DFT results

Within PBEsol+D3(BJ), GaBiSe3 (010) (P21/m) (15.6 Å film) (remark: doubtful: the cells may differ in a second way, such as a distortion that only some of them made, so their differences needn't come from the stated change) is found to have an electron affinity of 4.31 eV.
The (10-11) surface of Fe3SnGe (R-3m) (8.5 Å film) was studied in PBEsol, where its work function equals 4.59 eV.
ordered Cd0.75Hg0.25S0.75Se0.25 (010) (Cm) (4.2 Å film) was studied in LDA, where its electron affinity equals 3.78 eV.
RhNbZr2 (110) (P4/mmm) (4.7 Å film) was studied in r2SCAN, where its density of states within about 0.2 eV of the Fermi level equals 1.111 states/eV per atom.